The reaction AlCl* + F* + HCl(g) → AlCl2* + HF(g) at a top Al atom (originally bonded to 3 O and 3 F) on fluorinated α-Al2O3(0001), with 15.3 F per nm² (1.37 nm² cell) was studied in rev-vdW-DF2//r²SCAN+rVV10 (remark: not checked against measurements; a state may be metastable), where its energy change on ligand uptake equals 1.27 eV.